Calculated properties

Q: What does PET-MAD-S 1.6 (machine-learned potential) give for Li3SbSe3S (space group Cm, no. 8) (remark: without LO-TO splitting)?
A: The ω_max(Γ) is 384 cm^-1.